DFT results

DFT-r2SCAN predicts that orthorhombic Mg2CoRuAs2 (magnesium cobalt ruthenium arsenide) (Ibam, #72) has a maximum spin moment within an atomic sphere of 0.83 μB.
r2SCAN+U gives rhombohedral Ra2NiPoO6 (R-3m, #166) a basal-plane hole effective mass of 1.5 m₀.
DFT-r2SCAN predicts that monoclinic Hf4PS5 (C2/m, #12) has a stiffness matrix element C44 of 63.9 GPa, a stiffness matrix element C55 of 35.4 GPa, a stiffness matrix element C66 of 50.7 GPa, a stiffness matrix element C15 of 6.4 GPa, a stiffness matrix element C25 of -13.6 GPa and a stiffness matrix element C35 of -13.9 GPa.
DFT-r2SCAN gives tetragonal BaCu2Si2 (barium copper silicide) (I4/mmm, #139) a 5p orbital population per Ba atom (occupied states) of 6.0, a Ba 5p-band center vs. E_F (occupied states) of -12.79 eV, a 3d orbital population per Cu atom (occupied states) of 9.7, a Cu 3d-band center vs. E_F (occupied states) of -3.19 eV, a 3p orbital population per Si atom (occupied states) of 3.4 and a Si 3p-band center vs. E_F (occupied states) of -2.58 eV.
r2SCAN+rVV10 gives tetragonal AgSn4Te5 (silver tin telluride) (I4/mmm, #139) an electronic density of states N(E_F) with SO coupling of 0.41 per eV per atom.
r2SCAN+rVV10 predicts that rhombohedral La8Sb4AsTe3 (R-3m, #166) has a Sb 5p-band center vs. E_F (occupied states) of -2.32 eV, a 4s orbital population per As atom (occupied states) of 1.5, an As 4s-band center vs. E_F (occupied states) of -10.48 eV, a 4p orbital population per As atom (occupied states) of 3.9, an As 4p-band center vs. E_F (occupied states) of -2.48 eV and a 5s orbital population per Te atom (occupied states) of 1.6.
DFT-r2SCAN gives orthorhombic Ni-Pt-Cu-Ga compound NiPtCuGa (Pmmm, #47) a minimum Ni–Ga interatomic distance of 2.60 Å and a minimum Pt–Cu interatomic distance of 2.60 Å.
DFT-r2SCAN gives hexagonal AgAuCr2Se4 (silver gold chromium selenide) (P-6m2, #187) a heat of formation of -0.56 eV atom⁻¹.
DFT-HSE06 predicts that trigonal BaBeO2 (barium beryllium oxide) (P3_121, #152) has a theoretical E_g (direct) of 5.86 eV and a theoretical energy gap including spin-orbit interaction of 5.77 eV.
r2SCAN+rVV10 shifted to the HSE06 gap gives monoclinic AsSe6IF6 (P2/c, #13) a theoretical optical absorption onset relative to E_g of 0.07 eV, an absorption threshold for vertical transitions at α = 10 μm⁻¹ of 2.44 eV, an absorption coefficient at 589 nm from direct transitions of 0.00 per μm and an ideal solar conversion efficiency of a 0.5 micron thick PV cell without phonon-assisted absorption of 14.5 %.
DFT-r2SCAN predicts that tetragonal Ca-La-Mg compound CaLa4Mg5 (P4/mmm, #123) has a log-log slope of magnetic moment versus volume of 9.23 and a hydrostatic bulk modulus of 31.2 GPa.
r2SCAN+rVV10 predicts that monoclinic C24H18Cu2I2N4O3 (C2, #5) has an in-plane m_e* of 5.2 m₀, an n-type DOS effective mass of 5.8 m₀, an effective density of states for electrons at room temperature of 3.5e+20 cm^-3, a splitting between the lowest and second-lowest conduction bands of 0.02 eV, an effective mass of holes of 1.5 m₀ and an effective mass of holes within the layers of 1.0 m₀.